r2SCAN+rVV10 gives C3H10Mn2N2Se2 [Cmc21] an elastic constant (C44) of 5.8 GPa, an elastic constant (C55) of 6.8 GPa and an elastic constant (C66) of 6.0 GPa.
DFT (r2SCAN) gives rhombohedral Cu1 Ni2 Sc4 [R-3m] a bulk modulus of 89 GPa.